Simulation summary

Compound	Space group	System	Theory	Remark	Result	experiment
V₂Ru	-	slab cut parallel to the (0001) plane, approximately 13 Å thick, {111} in cubic notation	optB86b-vdW	-	work function Φ 4.14 eV	-
Ti₃TaIn₂C₂	P3m1	Nb_Ta, 1 of 4 replaced	r2SCAN+SOC	doubtful: it includes the strain energy of another functional's geometry	ΔE_sub -0.05 eV	-
Al3BN2P2	P3m1	(11-20) surface, 8.2 Å film	HSE06	-	calculated E_g^dir 1.966 eV	-
cotunnite lead(II) chloride(001) surface	-	10.0 Å thick film	HSE06	-	calculated E_g^dir 3.786 eV	bulk PbCl2 (orthorhombic, Pnma): band gap 4.88 eV (298 K)
Sn2S2SeTe	Pm	sheet, 2 layers	v2-sregTM	doubtful	work function Φ 5.82 eV	-
V₅Se₂S₂	C2/m	-	HSE06	doubtful: it includes the strain energy of another functional's geometry	formation energy from the elements -0.93 eV/atom	-
bismuth sulfide bromide (BiSBr)	P2₁/m	two-dimensional structure, layer count 1	TASK	-	E_vac − E_CBM 4.17 eV	-
Ti₄GeSb₇	Pm	neutral V_Sb (site 3 of 7), supercell of 24 atoms	MS-PBEl	-	mean density of states in a window of roughly ±0.4 eV centred on E_F 0.536 states/eV per atom	-